Calculated properties

CoNi2Cu5 (R3m), (11-20) slab, 6.2 Å thick by PET-OMat-S (machine-learned potential) => γ_surf 1.98 J/m²
BaSrTe2 (P4/mmm), neutral Ba vacancy, 32-atom cell, from the pure elements by r²SCAN => formation energy 6.72 eV
Ti4P3 (I-43d), neutral interstitial P, simulation box of 28 atoms by v2-sregTM => N(E) within ~0.4 eV of EF 0.654 states/eV per atom
CaIrO3-type NaCoF3, (110) slab, 5.7 Å thick by r²SCAN+rVV10 => ionization energy 4.92 eV
RbK4CuSb2 (R-3m) by PBEsol => mean atomic volume 35.4 A^3/atom
Ti4CoAl3 (Cm), Pt atom occupying a Co lattice site, site fraction 1/5 by vdW-DF-C09 => N(E) within ~0.4 eV of EF 0.948 states/eV per atom
Sc4PtNi3 (R-3m) by r²SCAN => unit-cell parameter a 4.504 angstrom, c 22.06 angstrom, mass per unit volume 7.082 g/cc, mean distance to the closest neighbouring atom 2.711 angstrom, smallest interatomic separation 2.698 angstrom
KCNSe (P21/c), Rb substituting for K, 1 in 8 by PBEsol+D3(BJ) (remark: doubtful: it includes the strain energy of another functional's geometry) => energy of substitution -0.05 eV
Ti2WMoS8 (Imm2), neutral S monovacancy (site 1 of 4), 24-atom cell, chemical potentials of the pure elements by PET-OMAD-S (machine-learned potential) (remark: doubtful: it includes the strain energy of another functional's geometry) => formation energy 3.45 eV
Hg5SSeTe3 (Cm), neutral Hg monovacancy (next to 4 Te), simulation box of 30 atoms by r²SCAN (remark: doubtful: the moment doesn't fit the electron count, so bands are partly filled on this k-mesh) => total spin magnetic moment of the cell 0.658 μ_B, max. atomic spin moment ms 0.050 μ_B
NiCu2Sn4 (C2/m) by HSE06 (remark: doubtful: it includes the strain energy of another functional's geometry) => E_form -0.09 eV per atom
Sc2IrAl (Fm-3m), Hf atom occupying a Sc lattice site, site fraction 1/16 by r²SCAN => energy of substitution 0.35 eV
rutile tin dioxide, P atom occupying an O lattice site, 12.5% P doping by r²SCAN => total spin magnetic moment of the cell 1 μ_B, max. atomic spin moment ms 0.560 μ_B
TiRhAs (F-43m), (110) slab, 4.1 Å thick by SCAN+rVV10 => electron affinity 3.86 eV
PbTi3O7 (P2_1/m) by PBEsol => lowest photon energy hν with α ≥ 10 μm⁻¹ 3.100 eV, reflectance R at λ = 589 nm 23.59 %, RI at 589 nm 2.889, extinction coefficient k at 589 nm 0.001, RI at 193 nm 2.403, extinction coefficient k at 193 nm 1.459
K2HOBr (P2_1/m), (100) slab, 12.6 Å thick by HSE06 => slab thickness between the outermost nuclei 10.42 angstrom, smallest interatomic separation 0.961 angstrom
barium nitride hydride (P-3m1), (11-20) slab, 3.9 Å thick by SCAN => electron affinity 0.85 eV
MgY2MnB (P4/mmm) by r²SCAN => elastic stiffness c33 153.6 GPa, elastic stiffness c44 46.60 GPa, max. atomic spin moment ms 3.277 μ_B, Poisson's ratio (Voigt–Reuss–Hill average) 0.189, longitudinal sound speed in the polycrystalline material 5.718 km s⁻¹, aggregate shear-wave velocity VS 3.541 km s⁻¹
Sr3Cd2P4 (C2/m), (010) surface, 6.4 Å film by LDA (remark: doubtful: the cells may differ in a second way, such as a distortion that only some of them made, so their differences needn't come from the stated change) => ionization energy 3.03 eV
CaNbO3 (R3c) by MACE-MPA-0 (machine-learned potential) (remark: without LO-TO splitting) => highest-frequency Γ mode without LO–TO splitting 606 cm⁻¹
Y4ScSe7 (Cm), neutral Sc antisite on the Y site (site 2 of 4), 36-atom cell, chemical potentials of the pure elements by MACE-MPA-0 (machine-learned potential) => formation energy 0.47 eV
V3WCr (C2/m), (110) slab, 8.7 Å thick by r²SCAN => mean distance to the closest neighbouring atom 2.439 angstrom, slab thickness between the outermost nuclei 7.840 angstrom, smallest interatomic separation 2.355 angstrom
TaMoSe3Te (Pmm2), neutral Te monovacancy, 24-atom cell, chemical potentials of the pure elements by rVV10 (remark: doubtful: the cells may differ in a second way, such as a distortion that only some of them made, so their differences needn't come from the stated change) => formation energy 2.06 eV
Ga4Al3N7 (Cm) by evGW0@PBEsol => calculated maximum bandgap in the neighbourhood of the Fermi energy 4.201 eV, calculated ε(lowest unoccupied) − ε(highest occupied) 4.201 eV